{"compound": "CrNbB3", "space_group": "Amm2", "system": "1 + 1 superlattice", "method": "PBEsol", "density of states within about 0.4 eV of the Fermi level [states/eV per atom]": 0.488, "spin polarisation near the Fermi level [%]": 9.80, "largest spin moment on one atom [μB]": 1.124}
{"compound": "Bi2Zn2Sr", "space_group": "I4/mmm", "method": "PBEsol", "density of states within about 0.4 eV of the Fermi level [states/eV per atom]": 0.310}
{"compound": "ordered Hf0.5Ti0.5Nb2", "space_group": "Amm2", "system": "1 + 1 superlattice", "method": "r2SCAN+SOC", "density of states within about 0.4 eV of the Fermi level [states/eV per atom]": 1.375}
{"compound": "GaInZn2Ag2", "space_group": "Pm", "method": "r2SCAN", "density of states within about 0.4 eV of the Fermi level [states/eV per atom]": 0.286}
{"compound": "SrAgIn2Sn", "space_group": "I4mm", "method": "r2SCAN+SOC", "density of states within about 0.4 eV of the Fermi level [states/eV per atom]": 0.230}
{"compound": "TiRbKCl5", "space_group": "Pmm2", "system": "2 + 2 superlattice", "method": "r2SCAN", "density of states within about 0.4 eV of the Fermi level [states/eV per atom]": 0.264, "spin polarisation near the Fermi level [%]": 99.99, "largest spin moment on one atom [μB]": 0.874}
{"compound": "BiInAs2", "space_group": "R3m", "method": "HSE06", "density of states within about 0.4 eV of the Fermi level [states/eV per atom]": 0.373}
{"compound": "PtIrCaSiGe", "space_group": "Pmm2", "system": "1 + 1 superlattice", "method": "HSE12s", "density of states within about 0.4 eV of the Fermi level [states/eV per atom]": 0.287}